Within r²SCAN0, Sr4CaO5 in I4/m is found to have a formation energy of -2.99 eV per atom.

Within Boltzmann equation in r²SCAN+rVV10, GdSbTe3 in R3m (remark: without scattering by spins) is found to have a ratio of the best direction's lattice thermal conductivity to the worst's at 300 K by the Boltzmann equation in r2SCAN of 2.85, a lattice thermal conductivity in its worst direction at 300 K by the Boltzmann equation in r2SCAN of 0.97 W/(m K) and a mean lattice thermal conductivity in r2SCAN with dispersion forces at 300 K of 2.17 W/(m K).

Within r²SCAN+rVV10, AuCdCuSiTe4 in I-4 is found to have a lattice thermal conductivity along a at 300 K by the Boltzmann equation in r2SCAN of 0.56 W/(m K), a lattice thermal conductivity along b at 300 K by the Boltzmann equation in r2SCAN of 0.56 W/(m K), a lattice thermal conductivity along c at 300 K by the Boltzmann equation in r2SCAN of 0.40 W/(m K), a free path beyond which half of the heat is carried at 300 K by the Boltzmann equation in r2SCAN of 5.1 nm, a mean lattice thermal conductivity with one isotope of each element at 300 K by the Boltzmann equation in r2SCAN of 0.52 W/(m K) and a share of the heat-carrying phonons' scattering that is by four-phonon collisions at 300 K by the Boltzmann equation in r2SCAN of 27.6 %.

Within DD-r²SCANH with spin-orbit coupling, NaZn2AlS4 in Pmn21 is found to have an excess of the least direct gap over the band gap by DD-r2SCANH of 0.00 eV.

Within PBEsol, WMo2MnB4 in Imm2 is found to have a phonon-limited resistivity at 300 K along the best direction of 16.83 μΩ cm, a size of the mean spin polarisation of a current that phonons alone scatter of 0.00 % and a largest spin polarisation along any direction of a current that phonons alone scatter of 0.00 %.

Ge3As2P in C2/m (temperature: 300) was studied in Boltzmann equation in the hybrid HSE06+D3 (remark: relaxed again to an a axis 9% shorter than its try's), where its mean lattice thermal conductivity at 300 K by the Boltzmann equation in HSE06 equals 15.29 W/(m K), its lattice thermal conductivity in its worst direction at 300 K by the Boltzmann equation in HSE06 equals 3.92 W/(m K), its ratio of the best direction's lattice thermal conductivity to the worst's at 300 K by the Boltzmann equation in HSE06 equals 7.25, its mean width of the phonons, as a share of their frequency, at 300 K by the Boltzmann equation in HSE06 equals 0.40 % and its share of the lattice thermal conductivity that is tunnelling between modes at 300 K by the Boltzmann equation in HSE06 equals 0.00 %.

Within r2SCAN, CuAlCl4 in P-42c is found to have a density of 2.61 g/cm³, an energy above competing phases of -9 meV/atom and a cohesive energy of 3.51 eV/atom.

Within r²SCAN+rVV10, Sr2P2Se6 in P21/c is found to have a calculated band gap of 2.57 eV.

the Sr-Ga compound Sr3Ga8 in Immm was studied in r2SCAN, where its phonon-limited resistivity at 300 K along the best direction in r2SCAN, with any correction for spin-orbit coupling equals 22.71 μΩ cm.

Within r²SCAN+U, the lutetium copper oxide LuCuO2 in R-3m is found to have a density of 7.74 g/cm³ and an energy above competing phases of 24 meV/atom.

Fe3Mn3Si2B in P-62m was studied in r2SCAN, where its net magnetic moment equals 1.67 μB per atom.

Within r2SCAN, AcSi3 in P63/mmc is found to have a bulk modulus of 75 GPa.

Within HSE06, Cd2Ta2O7 in Fd-3m is found to have a calculated least direct gap of 4.11 eV, a calculated band gap with spin-orbit coupling of 3.64 eV, a density of 8.27 g/cm³ and an energy above competing phases of -24 meV/atom. As measured, Cd2Ta2O7 (Fd-3m) has a band gap of 3.35 eV.

the Ti-Mo-Re compound Ti4MoRe5 in P4/mmm was studied in r2SCAN, where its density equals 13.48 g/cm³, its energy above competing phases equals 34 meV/atom, its cohesive energy equals 6.61 eV/atom and its states at Fermi level equals 0.59 per eV per atom.

Within Boltzmann transport at a constant relaxation time (r²SCAN's bands fitted to HSE06's, with spin-orbit coupling), BiSb3Te6 in R3m (temperature: 300, bands: hse06, doping: 19) is found to have a Seebeck coefficient with 10¹⁹ electrons per cm³ at 300 K from the bands alone of -143 μV/K, a conductivity mass with 10¹⁹ electrons per cm³ at 300 K of 0.24 mₑ, a complexity factor with 10¹⁹ electrons per cm³ at 300 K of 1.2, a peak power factor with electrons at 300 K for 10 fs of 2.4 μW/(cm K²), a peak power factor with electrons at 300 K for 10 fs along the best axis of 3.5 μW/(cm K²) and a ratio of the best axis's peak power factor with electrons at 300 K to the worst axis's at that doping of 17.7.

the calcium arsenide CaAs in P-62m was studied in r²SCAN+rVV10, where its formation energy equals -1.29 eV per atom.

the Dy-Ni-Bi compound DyNiBi in F-43m was studied in HSE06 (remark: 4f levels left out), where its calculated least direct gap equals 1.17 eV.

Within r2SCAN, 3R-RhCuO2 is found to have a bulk modulus of 184 GPa.

Within r²SCAN+D4, Ge5Te6 in C2/m is found to have a volume of 27.0 Å³ per atom.

Within r²SCAN+rVV10, a (11-20) slab of Nd-Cu-Bi compound Nd5CuBi3 in P63/mcm is found to have a work function of 3.59 eV.

Within HSE06, the magnesium vanadium oxide Mg2V4O9 in C2/c is found to have a calculated band gap of 2.14 eV.

Within r2SCAN, Ti3PN in Cmcm is found to have a net magnetic moment of 0.00 μB per atom.

PbMn2Cl6 in P-31m was studied in r²SCAN+U+rVV10, where its density equals 3.85 g/cm³ and its energy above competing phases equals 18 meV/atom.

SnZn2SiAs4 in I-4 was studied in r2SCAN, where its shear modulus equals 41 GPa and its Young's modulus equals 102 GPa.